Relaxed structures from a DFT study of Pt at the coincidence interface of Cu(111) with Ta-terminated trigonal Ta2N(0001)

They can include metastable forms and reference structures, such as a clean host or a free molecule. Learned potentials proposed many of the starting structures, and made any amorphous part.

A periodic cell (Cu90N18PtTa36), relaxed in r2SCAN with the first 31 atoms held:
145
Lattice="8.849 2.1896 0 -6.3207 6.5687 0 0 0 24.4581" pbc="T T T"
N 0.414 4.614 19.546
N 3.371 5.349 19.546
N 1.256 7.543 19.546
N -0.437 1.718 19.59
N 2.528 2.434 19.555
N 5.494 3.158 19.59
N -2.545 3.871 19.59
N -4.647 6.081 19.555
N -1.689 6.802 19.555
Ta 1.271 1.219 20.847
Ta 4.208 1.929 20.847
Ta -2.966 5.6 20.847
Ta 7.206 2.64 20.903
Ta -0.844 3.46 20.903
Ta 2.095 4.14 20.853
Ta 4.999 4.837 20.903
Ta 0.005 6.324 20.853
Ta 2.941 7.042 20.853
Cu 0.53 4.938 23.033
Cu 3.032 5.288 23.033
Cu -3.376 7.295 23.031
Cu 1.479 7.28 23.033
Cu 0.284 0.52 23.115
Cu 1.645 2.766 23.072
Cu 4.096 3.133 23.115
Cu -1.868 5.094 23.115
Cu -4.493 5.151 23.072
Cu -0.961 7.4 23.072
Cu -0.794 2.678 23.284
Cu 6.504 2.988 23.284
Cu 5.651 5.271 23.284
Cu 3.03 2.098 0.709
Cu 1.807 4.277 0.669
Cu 0.451 6.441 0.679
Cu -4.57 6.496 0.72
Cu -2.051 6.478 0.724
Cu 3.002 6.535 0.69
Cu 0.53 2.048 0.79
Cu 5.486 2.085 0.808
Cu 8.008 2.09 0.754
Cu -0.737 4.249 0.759
Cu -3.283 4.361 0.825
Cu 4.306 4.351 0.765
Cu 6.81 4.295 0.884
Cu -0.713 1.299 2.844
Cu 1.82 1.307 2.824
Cu 4.323 1.287 2.822
Cu 0.56 3.495 2.813
Cu 3.073 3.488 2.795
Cu 5.586 3.482 2.845
Cu -3.253 5.707 2.839
Cu -0.719 5.678 2.799
Cu 1.807 5.675 2.761
Cu 4.324 5.694 2.817
Cu 0.537 7.851 2.8
Cu 3.068 7.88 2.791
Cu -1.981 3.511 2.86
Cu 0.596 0.509 4.88
Cu -0.66 2.701 4.899
Cu 1.858 2.701 4.903
Cu 4.382 2.681 4.873
Cu 6.916 2.683 4.869
Cu -4.467 4.884 4.863
Cu -1.923 4.894 4.886
Cu 0.602 4.886 4.889
Cu 3.115 4.873 4.869
Cu 5.648 4.872 4.871
Cu -3.196 7.083 4.892
Cu -0.661 7.07 4.87
Cu 1.858 7.063 4.855
Cu 5.708 1.895 6.936
Cu -3.146 4.061 6.888
Cu 4.436 4.061 6.916
Cu 6.975 4.063 6.924
Cu -4.411 6.287 6.908
Cu -1.862 6.285 6.924
Cu 3.153 6.271 6.915
Cu 1.898 8.464 6.921
Cu 0.654 1.897 6.982
Cu 3.183 1.915 6.96
Cu -0.609 4.085 6.976
Cu 1.911 4.095 7.003
Cu 0.634 6.274 6.973
Cu -3.078 5.444 8.861
Cu 4.437 5.45 8.898
Cu 3.207 7.715 8.919
Cu -0.536 1.072 9.04
Cu 2.051 1.115 9.015
Cu -1.849 3.2 8.967
Cu 5.76 3.275 9.007
Cu -1.78 7.669 8.99
Cu 0.697 7.698 9.031
Cu 0.714 3.262 9.089
Cu 3.248 3.327 9.083
Cu -0.611 5.427 9.093
Cu 1.887 5.532 9.082
Cu -4.316 4.698 10.775
Cu 1.067 0.384 11.105
Cu 4.591 2.374 11.142
Cu -1.884 4.189 11.12
Cu 5.438 4.574 11.092
Cu 2.163 7.172 11.15
Cu -0.431 2.311 11.174
Cu 2.184 2.542 11.2
Cu 7.043 2.572 11.178
Cu 0.634 4.545 11.219
Cu 3.064 4.904 11.157
Pt -2.64 6.563 11.151
Cu -0.168 6.775 11.164
Ta -2.132 2.26 13.343
Ta 4.576 6.577 13.264
Ta 2.83 0.838 13.367
Ta 5.832 1.523 13.382
Ta 8.756 2.262 13.375
Ta 0.79 2.983 13.392
Ta 3.74 3.692 13.358
Ta -1.277 5.187 13.353
Ta 1.63 5.873 13.367
N -2.575 3.957 14.631
N 3.341 5.407 14.649
N -4.682 6.109 14.624
N -1.756 6.867 14.64
N -0.472 1.758 14.682
N 2.483 2.5 14.703
N 5.441 3.228 14.655
N 0.374 4.67 14.687
N 1.212 7.584 14.657
Ta 1.216 1.259 15.944
Ta 4.176 1.99 15.941
Ta 7.12 2.721 15.942
Ta -0.89 3.455 15.941
Ta 2.07 4.188 15.945
Ta 5.022 4.919 15.923
Ta -2.995 5.644 15.914
Ta -0.042 6.375 15.939
Ta 2.914 7.104 15.923
Ta 2.94 0.733 18.282
Ta 5.889 1.469 18.295
Ta 8.841 2.196 18.291
Ta 0.828 2.919 18.293
Ta 3.787 3.65 18.29
Ta 6.731 4.381 18.309
Ta -1.281 5.108 18.292
Ta 1.674 5.843 18.282
Ta 4.63 6.568 18.286

A slab (Cu91N18PtTa36), relaxed in r2SCAN with the first 31 atoms held:
146
Lattice="8.849 2.1896 0 -6.3207 6.5687 0 0 0 35.14" pbc="T T F"
N -0.431 1.711 12.709
N 2.533 2.427 12.674
N 5.499 3.151 12.709
N -2.539 3.864 12.709
N 0.419 4.607 12.664
N 3.376 5.342 12.664
N -4.642 6.074 12.674
N -1.684 6.795 12.674
N 1.262 7.536 12.664
Ta 1.276 1.212 13.966
Ta 4.213 1.922 13.966
Ta 7.211 2.633 14.022
Ta -0.839 3.453 14.022
Ta 2.1 4.133 13.972
Ta 5.005 4.83 14.022
Ta -2.961 5.592 13.966
Ta 0.01 6.317 13.972
Ta 2.946 7.035 13.972
Cu 0.289 0.513 16.234
Cu 1.651 2.758 16.191
Cu 4.101 3.126 16.234
Cu 0.535 4.931 16.152
Cu -4.488 5.143 16.191
Cu -1.862 5.087 16.234
Cu 3.038 5.28 16.152
Cu -3.371 7.288 16.15
Cu 1.484 7.273 16.152
Cu -0.956 7.393 16.191
Cu -0.789 2.671 16.403
Cu 6.509 2.981 16.403
Cu 5.657 5.264 16.403
Pt 7.165 2.663 4.684
Ta -2.13 2.274 6.419
Ta -6.228 6.535 6.423
Ta -0.492 7.953 6.423
Ta 0.851 2.921 6.512
Ta 3.78 3.645 6.512
Ta -1.264 5.099 6.512
Ta 1.689 5.816 6.517
Ta 4.635 6.559 6.513
Ta -3.372 7.291 6.512
N -0.435 1.683 7.723
N 5.494 3.15 7.723
N 1.26 7.551 7.722
N 2.529 2.421 7.793
N -2.532 3.9 7.811
N 0.417 4.611 7.794
N 3.377 5.344 7.794
N -4.616 6.066 7.811
N -1.7 6.788 7.811
Ta 1.259 1.208 9.048
Ta 4.219 1.94 9.048
Ta 7.163 2.666 8.986
Ta 2.108 4.127 9.047
Ta -0.842 3.389 9.052
Ta 5.059 4.851 9.052
Ta -2.95 5.585 9.059
Ta 0.003 6.319 9.05
Ta 2.944 7.049 9.05
Ta 0.841 2.906 11.4
Ta 3.795 3.635 11.402
Ta 6.743 4.366 11.416
Ta -1.266 5.095 11.408
Ta 1.686 5.826 11.392
Ta 4.637 6.552 11.407
Ta -3.371 7.292 11.399
Ta -0.421 8.023 11.395
Ta 2.53 8.753 11.396
Cu 2.961 2.182 18.297
Cu 7.943 2.179 18.34
Cu -0.8 4.329 18.339
Cu 1.741 4.364 18.256
Cu 4.237 4.439 18.339
Cu 0.381 6.529 18.256
Cu -4.634 6.582 18.297
Cu -2.118 6.562 18.297
Cu 2.936 6.623 18.255
Cu 0.467 2.138 18.391
Cu 5.411 2.177 18.39
Cu -3.346 4.443 18.388
Cu -2.106 2.189 18.468
Cu 1.686 5.843 20.332
Cu -0.831 1.456 20.441
Cu 1.703 1.458 20.413
Cu 4.199 1.452 20.413
Cu 5.464 3.649 20.44
Cu -2.104 3.67 20.439
Cu 0.439 3.655 20.392
Cu 2.953 3.651 20.373
Cu -0.846 5.841 20.373
Cu -3.375 5.862 20.411
Cu 4.205 5.859 20.39
Cu 0.413 8.018 20.392
Cu 2.949 8.038 20.373
Cu 0.421 5.121 22.439
Cu 2.942 5.114 22.438
Cu 1.686 7.299 22.438
Cu 0.426 0.729 22.473
Cu 2.947 0.736 22.485
Cu -0.841 2.928 22.476
Cu 1.685 2.926 22.461
Cu 4.203 2.922 22.473
Cu 6.74 2.919 22.477
Cu -4.639 5.115 22.459
Cu -2.108 5.124 22.472
Cu 5.471 5.117 22.476
Cu -0.846 7.303 22.461
Cu -2.112 2.202 24.533
Cu 0.417 2.2 24.531
Cu 2.942 2.204 24.537
Cu 5.471 2.203 24.532
Cu 8.003 2.197 24.526
Cu -3.375 4.394 24.531
Cu -0.844 4.396 24.524
Cu 1.679 4.394 24.515
Cu 4.204 4.394 24.525
Cu -4.639 6.578 24.537
Cu -2.11 6.584 24.536
Cu 0.418 6.582 24.515
Cu 2.944 6.58 24.515
Cu -0.85 1.467 26.584
Cu 1.677 1.469 26.591
Cu 4.206 1.471 26.591
Cu -2.112 3.661 26.584
Cu 0.414 3.66 26.581
Cu 2.939 3.661 26.584
Cu 5.467 3.662 26.585
Cu -3.377 5.849 26.591
Cu 1.678 5.85 26.577
Cu -0.847 5.851 26.584
Cu 4.205 5.85 26.582
Cu 0.414 8.038 26.582
Cu 2.943 8.036 26.585
Cu 0.413 0.739 28.629
Cu 2.942 0.74 28.633
Cu -0.85 2.93 28.625
Cu 1.677 2.93 28.627
Cu 4.205 2.931 28.628
Cu 6.734 2.93 28.625
Cu -4.643 5.119 28.628
Cu -2.112 5.12 28.628
Cu 0.415 5.12 28.624
Cu 2.941 5.12 28.625
Cu 5.47 5.121 28.625
Cu -0.849 7.31 28.627
Cu 1.678 7.308 28.624

A slab (Cu91N18PtTa36), relaxed in r2SCAN with the first 31 atoms held:
146
Lattice="8.849 2.1896 0 -6.3207 6.5687 0 0 0 35.14" pbc="T T F"
N -0.431 1.711 12.709
N 2.533 2.427 12.674
N 5.499 3.151 12.709
N -2.539 3.864 12.709
N 0.419 4.607 12.664
N 3.376 5.342 12.664
N -4.642 6.074 12.674
N -1.684 6.795 12.674
N 1.262 7.536 12.664
Ta 1.276 1.212 13.966
Ta 4.213 1.922 13.966
Ta 7.211 2.633 14.022
Ta -0.839 3.453 14.022
Ta 2.1 4.133 13.972
Ta 5.005 4.83 14.022
Ta -2.961 5.592 13.966
Ta 0.01 6.317 13.972
Ta 2.946 7.035 13.972
Cu 0.289 0.513 16.234
Cu 1.651 2.758 16.191
Cu 4.101 3.126 16.234
Cu 0.535 4.931 16.152
Cu -4.488 5.143 16.191
Cu -1.862 5.087 16.234
Cu 3.038 5.28 16.152
Cu -3.371 7.288 16.15
Cu 1.484 7.273 16.152
Cu -0.956 7.393 16.191
Cu -0.789 2.671 16.403
Cu 6.509 2.981 16.403
Cu 5.657 5.264 16.403
Pt -0.419 1.696 4.587
Ta 0.859 2.93 6.418
Ta 6.718 4.38 6.414
Ta 2.533 8.728 6.418
Ta 3.793 3.646 6.524
Ta -1.268 5.112 6.497
Ta 1.688 5.831 6.53
Ta 4.633 6.559 6.525
Ta -3.36 7.288 6.497
Ta -0.43 8.015 6.498
N -0.424 1.696 7.751
N 2.518 2.426 7.78
N 5.488 3.164 7.781
N -2.523 3.873 7.782
N 0.42 4.602 7.783
N 3.374 5.344 7.802
N -4.644 6.079 7.78
N -1.685 6.804 7.78
N 1.269 7.545 7.782
Ta 1.265 1.209 9.041
Ta 4.215 1.935 9.044
Ta 7.162 2.668 9.045
Ta -0.842 3.397 9.045
Ta -2.947 5.59 9.045
Ta -0.004 6.317 9.048
Ta 2.108 4.128 9.055
Ta 5.058 4.859 9.056
Ta 2.949 7.048 9.054
Ta 0.84 2.906 11.402
Ta 3.797 3.633 11.401
Ta 6.741 4.369 11.423
Ta -1.27 5.096 11.4
Ta 1.685 5.829 11.391
Ta 4.641 6.556 11.4
Ta -3.371 7.288 11.391
Ta -0.422 8.023 11.398
Ta 2.531 8.752 11.403
Cu 2.962 2.177 18.297
Cu 7.943 2.175 18.34
Cu -0.8 4.324 18.34
Cu 1.741 4.359 18.256
Cu 4.237 4.435 18.339
Cu 0.381 6.525 18.256
Cu -4.634 6.577 18.298
Cu -2.118 6.557 18.297
Cu 2.936 6.619 18.256
Cu 0.467 2.133 18.391
Cu 5.411 2.172 18.39
Cu -3.346 4.438 18.389
Cu 6.743 4.374 18.468
Cu 1.685 5.835 20.332
Cu -0.831 1.448 20.442
Cu 1.703 1.45 20.414
Cu 4.199 1.443 20.413
Cu 0.439 3.646 20.393
Cu 2.953 3.643 20.373
Cu 5.463 3.641 20.44
Cu -2.105 3.662 20.44
Cu -0.847 5.833 20.374
Cu -3.375 5.854 20.413
Cu 4.204 5.851 20.391
Cu 0.413 8.01 20.393
Cu 2.949 8.03 20.374
Cu 0.421 5.109 22.44
Cu 2.942 5.103 22.439
Cu 1.686 7.288 22.439
Cu 0.426 0.718 22.474
Cu -0.841 2.917 22.478
Cu 1.685 2.915 22.462
Cu 4.203 2.911 22.474
Cu 6.74 2.908 22.478
Cu -4.639 5.104 22.461
Cu -2.108 5.113 22.474
Cu 5.471 5.106 22.477
Cu -3.374 7.293 22.486
Cu -0.846 7.292 22.463
Cu 0.418 2.187 24.533
Cu 2.942 2.19 24.538
Cu 5.471 2.189 24.534
Cu 8.003 2.183 24.527
Cu -3.375 4.38 24.532
Cu -0.844 4.382 24.525
Cu 1.679 4.38 24.516
Cu 4.204 4.38 24.526
Cu 6.737 4.378 24.534
Cu -4.639 6.565 24.538
Cu -2.11 6.571 24.538
Cu 0.418 6.569 24.517
Cu 2.945 6.566 24.516
Cu -0.85 1.452 26.586
Cu 1.678 1.453 26.593
Cu 4.206 1.456 26.593
Cu -2.111 3.646 26.586
Cu 0.415 3.644 26.583
Cu 2.939 3.645 26.586
Cu 5.468 3.646 26.587
Cu -3.377 5.833 26.593
Cu -0.847 5.835 26.586
Cu 1.678 5.834 26.579
Cu 4.205 5.835 26.584
Cu 0.414 8.023 26.584
Cu 2.943 8.021 26.587
Cu 0.413 0.722 28.63
Cu -0.85 2.913 28.626
Cu 1.677 2.913 28.629
Cu 4.206 2.914 28.63
Cu 6.734 2.913 28.626
Cu -4.642 5.102 28.63
Cu -2.112 5.103 28.63
Cu 0.415 5.103 28.625
Cu 2.942 5.103 28.626
Cu 5.471 5.104 28.627
Cu -3.378 7.292 28.634
Cu -0.848 7.293 28.628
Cu 1.679 7.291 28.626

A slab (Cu90N18PtTa36), relaxed in r2SCAN with the first 31 atoms held:
145
Lattice="8.849 2.1896 0 -6.3207 6.5687 0 0 0 35.14" pbc="T T F"
N -0.431 1.711 12.709
N 2.533 2.427 12.674
N 5.499 3.151 12.709
N -2.539 3.864 12.709
N 0.419 4.607 12.664
N 3.376 5.342 12.664
N -4.642 6.074 12.674
N -1.684 6.795 12.674
N 1.262 7.536 12.664
Ta 1.276 1.212 13.966
Ta 4.213 1.922 13.966
Ta 7.211 2.633 14.022
Ta -0.839 3.453 14.022
Ta 2.1 4.133 13.972
Ta 5.005 4.83 14.022
Ta -2.961 5.592 13.966
Ta 0.01 6.317 13.972
Ta 2.946 7.035 13.972
Cu 0.289 0.513 16.234
Cu 1.651 2.758 16.191
Cu 4.101 3.126 16.234
Cu 0.535 4.931 16.152
Cu -4.488 5.143 16.191
Cu -1.862 5.087 16.234
Cu 3.038 5.28 16.152
Cu -3.371 7.288 16.15
Cu 1.484 7.273 16.152
Cu -0.956 7.393 16.191
Cu -0.789 2.671 16.403
Cu 6.509 2.981 16.403
Cu 5.657 5.264 16.403
Ta 0.841 2.912 6.503
Ta 3.793 3.642 6.503
Ta 6.741 4.372 6.499
Ta -1.265 5.1 6.503
Ta 1.685 5.832 6.508
Ta 4.635 6.56 6.503
Ta -3.372 7.291 6.503
Ta -0.421 8.022 6.503
Ta 2.526 8.752 6.503
N -0.424 1.694 7.779
N 2.528 2.423 7.779
N 5.48 3.155 7.78
N -2.527 3.881 7.78
N 0.42 4.611 7.78
N 3.374 5.343 7.78
N -4.635 6.073 7.779
N -1.686 6.803 7.779
N 1.263 7.535 7.78
Ta 1.264 1.208 9.039
Ta 4.214 1.937 9.039
Ta 7.163 2.667 9.043
Ta -0.842 3.396 9.043
Ta 2.108 4.127 9.042
Ta 5.057 4.857 9.043
Ta -2.95 5.586 9.039
Ta 0 6.315 9.042
Ta 2.949 7.047 9.042
Ta 0.839 2.905 11.396
Ta 3.797 3.634 11.398
Ta 6.742 4.368 11.417
Ta -1.269 5.096 11.397
Ta 1.685 5.828 11.388
Ta 4.641 6.555 11.396
Ta -3.371 7.287 11.389
Ta -0.422 8.023 11.396
Ta 2.53 8.753 11.397
Cu 2.962 2.167 18.296
Cu 7.943 2.162 18.339
Cu -0.801 4.314 18.34
Cu 1.741 4.347 18.255
Cu 4.237 4.424 18.339
Cu -2.119 6.547 18.297
Cu 0.381 6.513 18.255
Cu -4.634 6.566 18.297
Cu 2.936 6.607 18.257
Cu 0.467 2.121 18.388
Cu 5.411 2.162 18.388
Cu -3.347 4.428 18.391
Cu 6.743 4.363 18.468
Cu 1.685 5.816 20.331
Cu -0.832 1.426 20.439
Cu 1.701 1.43 20.412
Cu 4.198 1.425 20.411
Cu -2.106 3.642 20.441
Cu 0.438 3.626 20.391
Cu 2.953 3.624 20.372
Cu 5.463 3.622 20.439
Cu -3.376 5.836 20.413
Cu -0.848 5.814 20.372
Cu 4.204 5.833 20.392
Cu 0.412 7.991 20.391
Cu 2.949 8.01 20.372
Cu 0.42 5.084 22.436
Cu 2.943 5.078 22.437
Cu 1.685 7.263 22.436
Cu 0.425 0.692 22.473
Cu -0.842 2.89 22.474
Cu 1.684 2.889 22.459
Cu 4.203 2.886 22.474
Cu 6.739 2.883 22.477
Cu -4.639 5.08 22.461
Cu -2.11 5.088 22.472
Cu 5.47 5.08 22.478
Cu -3.375 7.27 22.485
Cu -0.848 7.268 22.459
Cu 0.417 2.154 24.53
Cu 2.941 2.159 24.538
Cu 5.47 2.157 24.534
Cu 8.001 2.152 24.526
Cu -3.376 4.347 24.532
Cu -0.847 4.349 24.517
Cu 1.679 4.348 24.509
Cu 4.202 4.347 24.527
Cu 6.736 4.346 24.535
Cu -4.64 6.533 24.538
Cu -2.111 6.539 24.535
Cu 0.416 6.538 24.508
Cu 2.943 6.535 24.515
Cu -0.852 1.416 26.588
Cu 1.68 1.418 26.592
Cu 4.207 1.421 26.595
Cu -2.113 3.608 26.587
Cu 0.415 3.592 26.564
Cu 2.94 3.609 26.589
Cu 5.467 3.61 26.587
Cu -3.378 5.795 26.592
Cu -0.862 5.807 26.567
Cu 1.691 5.807 26.561
Cu 4.206 5.797 26.587
Cu 0.414 7.989 26.586
Cu 2.941 7.987 26.585
Cu 0.416 0.682 28.63
Cu 4.208 2.879 28.631
Cu 6.731 2.877 28.627
Cu -4.64 5.068 28.63
Cu 5.472 5.064 28.628
Cu -3.382 7.255 28.634
Cu -0.862 2.848 28.652
Cu 1.693 2.849 28.655
Cu -2.143 5.066 28.655
Pt 0.416 5.066 28.676
Cu 2.973 5.07 28.653
Cu -0.867 7.28 28.655
Cu 1.695 7.281 28.652
